DFT results

Compound, Symmetry, System, Functional, Average volume per atom [Å^3/atom]
K2BeGeTe4, I-4, -, PET-OMat-S (machine-learned potential), 35.0
La2PdSi3, Pmm2, +2% biaxial strain in the (001) plane, PET-MAD-S 1.6 (machine-learned potential), 22.6